RbKAuSb (Ama2), neutral V_Au center, 32-atom supercell by HSE => calculated largest eigenvalue gap in the neighborhood of the Fermi level 1.212 eV, calculated HOMO-LUMO gap 0.000 eV
barium oxide (P4_2/mnm), La_Ba center, substituted fraction x = 1/16 by DD-RSH-CAM (remark: doubtful) => net spin magnetic moment per cell 1 μ_B
chalcopyrite copper gallium diselenide (I-42d) by PBEsol+D3 => E_form -0.41 eV/atom [experiment: formation enthalpy = -316.6 kJ/mol]
CaMnIrGe2 (I-4m2), (100) surface, 4.0 Å film by HSE => calculated band-gap energy 0.00 eV
IrNiSi (P4/nmm) by PET-OMat-S (machine-learned potential) (remark: without LO-TO splitting) => maximum zone-center phonon frequency (no LO-TO splitting) 455 cm⁻¹
Sc2Zn (I4/mmm) by DFT-LDA (remark: doubtful: it includes the strain energy of another functional's geometry) => E_form -0.20 eV/atom
Rb5CuBiSb (R3m) by r²SCAN => GH 4.76 GPa, modulus of elasticity (Hill average) 12.89 GPa, ΔE_mix vs. R-3m Rb5CuSb2 and R-3m Rb5CuBi2 0.495 meV per atom, Voigt-Reuss-Hill Poisson ratio ν_VRH 0.354, polycrystalline longitudinal sound velocity 2.249 km s⁻¹, aggregate shear-wave velocity VS 1.070 km s⁻¹
BaCu2Al (R-3m) by HSE => near-Fermi-level density of states (DOS, window half-width ≈ 0.2 eV) 0.442 states/eV per atom, avg. Fermi velocity vF 6.601 10⁵ m/s
Ti4RuAg (P4/mmm), (110) surface, 6.4 Å film by mBEEF (remark: doubtful: it includes the strain energy of another functional's geometry) => surface energy σ 2.09 J m⁻²
Ba2Sr4Te5S (P-1) by r²SCAN => aggregate shear-wave velocity VS 2.147 km s⁻¹, Debye temperature derived from elastic moduli 210.8 K
In4AlP3Sb2 (Imm2) by MACE-MPA-0 (machine-learned potential) => E_form -0.20 eV/atom
K2LiBO3 (P1), N_O center (site 3 of 3), substituted fraction x = 1/18 by r²SCAN => substitutional energy 5.04 eV
HgZn3Se4 (P3m1), (11-20) surface, 4.1 Å thick layer by optB88-vdW => E_vac − E_CBM 3.58 eV
Ca2Cu3AlGe4 (P-4m2), Ga_Ge center (site 2 of 3), 12.5% Ga substitution by HSE => near-Fermi-level density of states (DOS, window half-width ≈ 0.4 eV) 0.211 states/eV per atom
MgLaNiAl, film with its surfaces parallel to the (110) planes, film thickness ~8 Å, plane indexed on the ordered lattice by GGA-PBEsol => lattice constant a 5.335 Å, length of lattice vector b 7.483 Å, mean nearest-neighbour distance 2.521 Å, distance between the outermost atomic planes 6.954 Å
TaNbMo2C2 (P3m1), Zr_Ta center, substituted fraction x = 1/4 by HSE => substitutional energy 0.00 eV
SnGe3SeTe3 (Pm) by r²SCAN => calculated largest eigenvalue gap in the neighborhood of the Fermi level 0.491 eV, calculated HOMO-LUMO gap 0.491 eV
Zr3TiO8 (Fmm2), Hf_Zr center (4-fold site), substituted fraction x = 1/6 by SevenNet-l3i5 (machine-learned potential) => substitutional energy -0.61 eV
Cs2SnBr4I2 (I4/mmm), (101) surface, 12.8 Å film by HSE => surface energy σ 0.05 J m⁻²
Nb5In (P4/mmm), neutral Nb vacancy (next to 14 Nb), 24-atom cell, In-rich by MACE-MPA-0 (machine-learned potential) => ΔEf 3.26 eV
TiWNi2Si2 (P2_1/m), (010) surface, 5.4 Å thick layer by HISS => calculated band-gap energy 0.00 eV
Cu2Al, film with its surfaces parallel to the (10-10) planes, film thickness ~11 Å, {211}-oriented with respect to the parent cubic axes, Ag in place of the outermost Al by r²SCAN => near-Fermi-level density of states (DOS, window half-width ≈ 0.2 eV) 0.270 states/eV per atom
BaLaFeNbO6 (I-4), S substituting for O (6-fold site), 1 in 24 by r²SCAN (remark: doubtful: the reference from which the result counts may be unsound) => substitutional energy 3.07 eV
Cu2CdSiS2Se2 (P1) by AM05 => electron effective mass 0.14 m₀
Ag5Al7 (Pm), Cd substituting for Ag (site 1 of 4), 1 in 10 by GGA-PBEsol => substitutional energy 0.54 eV
Cs2SnHgBr6 (R-3) by SevenNet-0 (machine-learned potential) => E_form -1.23 eV/atom
neptunium dodecaboride (Fm-3m), (001) surface, 3.7 Å thick layer by CHGNet 0.3.0 (machine-learned potential) => surface energy σ 2.47 J m⁻²
Ti3NSe (Cmcm), (110) surface, 12.2 Å thick layer by GGA-PBEsol => surface energy σ 1.86 J m⁻²
germanium monoxide (Pmn2_1) by TASK => calculated smallest direct gap 2.639 eV
Lu3InS6 (R-3) by r²SCAN+D3(BJ) => calculated band-gap energy 2.22 eV
Bi2Si3O9 (P63/m) by GGA-PBEsol => E_form -2.32 eV/atom
TiW2Mn (F-43m), (110) surface, 4.3 Å film by GGA-PBEsol => work function Φ 4.49 eV